| crystal | symmetry | system | theory | remark | result |
|---|---|---|---|---|---|
| Pca2_1 Hf0.5Zr0.5O2 (001) slab in vacuum (6 cation layers) | - | polar axis c, Hf and Zr in alternate planes, at +3% biaxial strain, with 1 × (OH⁻ added on the positive face and H⁺ added on the negative face) per 28 Å² cell | r2SCAN on r2SCAN+rVV10 geometries | not checked against measurements; sensitive to the arrangement of H | vacuum level offset ΔE_vac (positive polar face minus negative polar face) 0.70 eV |
| monoclinic HfO2 | #14 | arsenic substituting for oxygen, on O bonded to 4 Hf at 2.20 Å on average, magnetization 0 μB per cell at charge +3 and 1 μB per cell at charge +2, not the lowest-energy form at charge +2 | DD-r2SCAN | it has rearranged away from the named sites; one charge is never the lowest (negative U); such values missed their lab check | photon energy of vertical emission on electron capture at charge +3, if radiative 0.78 eV; vertical photoionisation energy for electron release from charge state +2 4.43 eV |